First-principles data

Task: estimate the PBEsol result for perovskite SrTiO3 with 1 Y for Ti and 1 Ta for Ti in 8 formula units (lowest arrangement found, stress-free, space group P1, pseudocubic axes a ≤ b ≤ c, single domain at 0 K and fixed strain) (remark: the same calculation in r2SCAN+rVV10 missed its lab check; the cell is polar, so this may be a frozen ferroelectric's response; omits the quantum motion that keeps real SrTiO3 non-polar).
Answer: average static dielectric constant 58.7, zero-frequency relative permittivity along a 67.6, static permittivity ε$_b$ 68.4 and static relative permittivity along the c axis 40.0